With r²SCAN, we obtain for orthorhombic Ca$_{2}$MgRh$_{2}$ (Immm, orthorhombic) a Mg–Rh nearest-neighbor distance of 2.64 Å and a Ca–Rh nearest-neighbor distance of 3.04 Å.
Calculations on YPd3As2 (P-3m1) with r²SCAN yield a Pd–As nearest-neighbor distance of 2.50 Å, a nearest-neighbour spacing d(Pd–Pd) of 2.76 Å and an Y–As nearest-neighbor distance of 3.01 Å.